{"compound": "Fe₄CdB₄Pb", "space_group": "Cmmm", "method": "PBE", "unit-cell parameter a [Å]": 2.961, "cell parameter along the b axis [Å]": 13.12, "cell parameter along the c axis [Å]": 5.758, "theoretical density [g/cc]": 8.702, "average nearest-neighbour interatomic distance [Å]": 2.108, "d_min(B–first shell) [Å]": 1.737}
{"compound": "GaAlSb₂", "space_group": "P3m1", "system": "(11-20)-plane biaxial strain: -4.5%", "method": "PBE", "unit-cell parameter a [Å]": 4.282, "cell parameter along the c axis [Å]": 6.897, "theoretical density [g/cc]": 4.965, "average nearest-neighbour interatomic distance [Å]": 2.627, "d_min(Ga–first shell) [Å]": 2.627, "longest Ga bond length in the first coordination shell [Å]": 2.674}
{"compound": "Ba₆MnBi₅", "space_group": "Pmmn", "method": "PBE", "unit-cell parameter a [Å]": 4.922, "cell parameter along the b axis [Å]": 15.67, "cell parameter along the c axis [Å]": 13.20}
{"compound": "GaAl₂Sb₂As", "space_group": "P3m1", "method": "PBE", "unit-cell parameter a [Å]": 4.290, "cell parameter along the c axis [Å]": 10.48, "theoretical density [g/cc]": 4.394, "average nearest-neighbour interatomic distance [Å]": 2.587, "d_min(Sb–first shell) [Å]": 2.650, "longest Sb bond length in the first coordination shell [Å]": 2.693}
{"compound": "Al₂AsSb", "space_group": "P-4m2", "method": "PBEsol", "unit-cell parameter a [Å]": 4.184, "cell parameter along the c axis [Å]": 5.918, "theoretical density [g/cc]": 4.018, "average nearest-neighbour interatomic distance [Å]": 2.532, "d_min(Sb–first shell) [Å]": 2.628, "longest Sb bond length in the first coordination shell [Å]": 2.628}
{"compound": "B20 iron monosilicide", "system": "at 6 gigapascals", "experiment": "FeSi (B20, P213) at ambient pressure: a = 4.49 Å (powder, mechanically alloyed, formed alongside B2 Fe(Al,Si)); FeSi (P213) at ambient pressure: density = 6.16 g/cm³ (X-ray)", "method": "PBE", "unit-cell parameter a [Å]": 4.426, "theoretical density [g/cc]": 6.431, "average nearest-neighbour interatomic distance [Å]": 2.271, "d_min(Si–first shell) [Å]": 2.271, "longest Si bond length in the first coordination shell [Å]": 2.743, "volume change [%]": -2.549}
{"compound": "EuSrHfZrO₆", "space_group": "F-43m", "system": "at 2 gigapascals", "method": "PBE", "unit-cell parameter a [Å]": 8.272, "theoretical density [g/cc]": 7.104, "average nearest-neighbour interatomic distance [Å]": 2.234, "d_min(Zr–first shell) [Å]": 2.077, "longest Zr bond length in the first coordination shell [Å]": 2.077, "volume change [%]": -1.215}
{"compound": "Co₄NiSi₁₀", "space_group": "R-3m", "system": "(0001)-plane biaxial strain: +2%", "method": "PBEsol", "unit-cell parameter a [Å]": 3.836, "cell parameter along the c axis [Å]": 45.51, "theoretical density [g/cc]": 4.942, "average nearest-neighbour interatomic distance [Å]": 2.291, "d_min(Si–first shell) [Å]": 2.259, "longest Si bond length in the first coordination shell [Å]": 2.723}
{"compound": "cobalt monoaluminide", "space_group": "P6₃/mmc", "system": "moments aligned ferromagnetically", "experiment": "Co0.4989Al0.4989 (alloy, B2, Pm-3m): density = 6 g/cm³ (polycrystal)", "method": "PBEsol", "unit-cell parameter a [Å]": 2.683, "cell parameter along the c axis [Å]": 7.689, "theoretical density [g/cc]": 5.952, "average nearest-neighbour interatomic distance [Å]": 2.469}
{"compound": "CoNi3SiGe3", "space_group": "Pm", "method": "PBEsol", "unit-cell parameter a [Å]": 5.308, "cell parameter along the b axis [Å]": 3.304, "cell parameter along the c axis [Å]": 5.779, "theoretical density [g/cc]": 7.881, "average nearest-neighbour interatomic distance [Å]": 2.303, "β (conventional cell) [degrees]": 90.11}
{"compound": "In₄Te₂SeS", "space_group": "P3m1", "system": "ε_[11-20] = +0.5%, uniaxial", "method": "PBE+D3(BJ)", "unit-cell parameter a [Å]": 4.147, "cell parameter along the c axis [Å]": 16.68, "theoretical density [g/cc]": 5.500, "average nearest-neighbour interatomic distance [Å]": 2.715, "d_min(Te–first shell) [Å]": 2.810, "longest Te bond length in the first coordination shell [Å]": 2.815}
{"compound": "W₂Mo₂SeTe₇", "space_group": "Pm", "method": "rev-vdW-DF2", "unit-cell parameter a [Å]": 6.070, "cell parameter along the b axis [Å]": 3.508, "cell parameter along the c axis [Å]": 14.00, "theoretical density [g/cc]": 8.532, "average nearest-neighbour interatomic distance [Å]": 2.686, "β (conventional cell) [degrees]": 90.07}